Computed values

| compound | space group | case | theory | remark | largest shift of a host atom [Å] |
|---|---|---|---|---|---|
| RbO8 | #12 | neutral missing Rb atom (V_{Rb}), 36-atom cell | DFT (PBEsol) | - | 0.252 |
| NaSrLaBr6 | P3 | neutral Na interstitial, 27-atom cell | r2SCAN meta-GGA | - | 1.113 |
| Si7CGe6 | #146 | neutral F interstitial (F_{i}), 28-atom cell | r2SCAN meta-GGA | - | 0.752 |
| PtAu3 | #25 | neutral C interstitial (C_{i}), 32-atom cell | r2SCAN meta-GGA | - | 0.164 |
| Cd2HfSnO6 | #146 | neutral Li interstitial (Li_{i}), 30-atom cell | r2SCAN meta-GGA | - | 0.376 |
| ordered Sn0.375Si0.625 | #25 | neutral F interstitial (F_{i}), 32-atom cell | r2SCAN meta-GGA | - | 0.037 |
| SrCuNiF6 | C2 | neutral F interstitial, 27-atom cell | r2SCAN meta-GGA | doubtful: the result may have an error that comes from the set-up or the analysis | 1.751 |
| K2AgCoH6 | #164 | neutral K interstitial (K_{i}), 30-atom cell | r2SCAN meta-GGA | - | 1.154 |
| MgAl2Se4 | #82 | neutral Se interstitial (Se_{i}), 56-atom cell | r2SCAN meta-GGA | - | 0.914 |
| MgLa2Zn3Al4 | P-4m2 | neutral Zn interstitial, 30-atom cell | r2SCAN meta-GGA | doubtful: the result may have an error that comes from the set-up or the analysis | 1.912 |
| Zn3S2Se | #156 | neutral Se interstitial (Se_{i}), 24-atom cell | r2SCAN meta-GGA | - | 1.476 |
| Cu9Al2Ge | #123 | neutral O interstitial (O_{i}), 48-atom cell | r2SCAN meta-GGA | - | 0.319 |
| NbW4CrN6 | P-6m2 | neutral N vacancy (next to 6 W), 48-atom cell | r2SCAN meta-GGA | not the ground state; doubtful: the cells may differ in a second way, such as a distortion that only some of them made, so their differences needn't come from the stated change | 0.178 |
| ordered TaWS0.5Se3.5 | #156 | neutral S interstitial (S_{i}), 36-atom cell | r2SCAN+D3(BJ) | - | 1.233 |
| Pb6S2SeTe3 | #5 | neutral O interstitial (O_{i}), 36-atom cell | r2SCAN meta-GGA | - | 0.529 |
| Rb2Ag2ZrSe2Te2 | C2 | neutral Se interstitial, 36-atom cell | HSE06 hybrid DFT | - | 1.016 |
| Fr2AgSbCl6 | #225 | neutral H interstitial (H_{i}), 30-atom cell | HSE06 hybrid DFT | - | 0.171 |
| Na4CoO4 | #2 | neutral missing O atom (V_{O}) (site 3 of 4), 36-atom cell | r2SCAN meta-GGA | not the ground state | 0.519 |
| RaCoTeO6 | #149 | neutral O interstitial (O_{i}), 27-atom cell | r2SCAN meta-GGA | - | 0.134 |
| Ta2Pt9Al | #123 | neutral C interstitial (C_{i}), 24-atom cell | r2SCAN meta-GGA | - | 0.111 |
| Ba4La3YTe8 | #166 | neutral La interstitial (La_{i}), 32-atom cell | r2SCAN meta-GGA | - | 1.393 |
| Hf3MnIr2 | #123 | neutral B interstitial (B_{i}), 24-atom cell | r2SCAN meta-GGA | - | 0.213 |
| Na2Ga2GeS6 | #43 | neutral Na interstitial (Na_{i}), 44-atom cell | HSE06 hybrid DFT | - | 1.432 |
| K3Cu3P2 | #166 | neutral missing Cu atom (V_{Cu}), 32-atom cell | r2SCAN meta-GGA | - | 0.193 |